{"compound": "Sc2AlIn", "space_group": "Fm-3m", "method": "RPA@r²SCAN", "formation energy [eV per atom]": -0.42}
{"compound": "Zr3MoCu2", "space_group": "P4/mmm", "method": "r2SCAN", "formation energy [eV per atom]": -0.09}
{"compound": "Al5PAsSb3", "space_group": "Imm2, #44", "system": "under an applied pressure of 1 GPa", "method": "rev-vdW-DF2", "calculated minimum direct band gap [eV]": 0.938}
{"compound": "Ti2CuPd5", "space_group": "I4/mmm, #139", "system": "-2.4% (001) biaxial strain", "method": "CHGNet 0.3.0 (machine-learned potential)", "total energy per atom referenced to zero strain [meV/atom]": 8.340, "average in-plane stress (σxx + σyy)/2 (tensile > 0) [GPa]": -3.735}